According to DFT-r2SCAN, O diffusion along the coincidence interface of Mo(110) with Ru(0001) (matched at 15:16 surface cells, rotated by 24.7°, Ru strained by 3% and 0.9%) (remark: this method missed its lab check; an idealized interface) has an E$_{a}$ along [$\bar{1}$11], with any defect formation energy included of 0.84 eV and an E$_{a}$ along [1$\bar{1}$2], with any defect formation energy included of 0.84 eV.
At the DFT-r2SCAN level, Mn diffusion along the Σ27 (115)[1-10] symmetric tilt grain boundary in fcc Cu (remark: this method missed its lab check) shows an E$_{a}$ along [1$\bar{1}$0], with any defect formation energy included of 1.53 eV and an E$_{a}$ along [55$\bar{2}$], with any defect formation energy included of 1.86 eV.
At the RPBE level, Re diffusion along the (11-21)[1-100] symmetric tilt grain boundary in hcp Ru (remark: the same calculation in r2SCAN missed its lab check) shows an E$_{a}$ along [1$\bar{1}$00], with any defect formation energy included of 3.16 eV, an E$_{a}$ along [11$\bar{2}$$\bar{6}$], with any defect formation energy included of 3.20 eV, a minimum activation energy over directions, referenced to bulk diffusion of -1.79 eV and a Q$_{gb}$,min − Q$_{bulk}$ + E$_{seg}$ of -1.83 eV.
According to DFT-PBEsol, interfacial diffusion of N at the Cu(111)/TaN(0001) coincidence interface with Ta-terminated WC-type TaN (periodic interface cell with 4:3 surface cells, 30° between the lattices, TaN strain -0.6% × -0.6%) (remark: the same calculation in r2SCAN missed its lab check; an idealized interface) has an E$_{a}$ along [$\bar{1}$01], with any defect formation energy included of 0.78 eV, an E$_{a}$ along [1$\bar{2}$1], with any defect formation energy included of 0.78 eV, a minimum activation energy over directions, referenced to bulk diffusion of -0.30 eV and a Q$_{gb}$,min − Q$_{bulk}$ + E$_{seg}$ of -3.00 eV.
At the RPBE level, titanium interfacial diffusion at the coincidence-lattice interface of Ru(0001) against N-terminated TiN(111) (periodic interface cell with 16:13 surface cells, 13.9° between the lattices, TiN strain 0.3% × 0.3%) (remark: the same calculation in r2SCAN missed its lab check; an idealized interface) shows an E$_{a}$ along [2$\bar{1}$$\bar{1}$0], with any defect formation energy included of 3.33 eV, an E$_{a}$ along [01$\bar{1}$0], with any defect formation energy included of 3.33 eV, a minimum activation energy over directions, referenced to bulk diffusion of -1.40 eV and a Q$_{gb}$,min − Q$_{bulk}$ + E$_{seg}$ of -3.47 eV.
At the DFT-PBEsol level, grain boundary diffusion of W along the Σ3(112)[1$\bar{1}$0] symmetric tilt boundary of fcc Ir (remark: the same calculation in r2SCAN missed its lab check) shows an E$_{a}$ along [1$\bar{1}$0], with any defect formation energy included of 3.70 eV, an E$_{a}$ along [11$\bar{1}$], with any defect formation energy included of 3.87 eV, a minimum activation energy over directions, referenced to bulk diffusion of -1.46 eV and a Q$_{gb}$,min − Q$_{bulk}$ + E$_{seg}$ of -1.51 eV.
According to DFT-r2SCAN, Al diffusion along the Σ19 (116)[1-10] symmetric tilt grain boundary in bcc Mo (remark: this method missed its lab check; may depend on the cell's width; a lower path may exist) has an E$_{a}$ along [33$\bar{1}$], with any defect formation energy included of 3.52 eV, a minimum activation energy over directions, referenced to bulk diffusion of -2.93 eV and a Q$_{gb}$,min − Q$_{bulk}$ + E$_{seg}$ of -3.60 eV.
At the DFT-PBEsol level, Ga diffusion along the Σ11 (113)[1-10] symmetric tilt grain boundary in fcc Rh (remark: the same calculation in r2SCAN missed its lab check) shows an E$_{a}$ along [1$\bar{1}$0], with any defect formation energy included of 2.58 eV, an E$_{a}$ along [33$\bar{2}$], with any defect formation energy included of 3.42 eV, a minimum activation energy over directions, referenced to bulk diffusion of -1.13 eV and a Q$_{gb}$,min − Q$_{bulk}$ + E$_{seg}$ of -1.33 eV.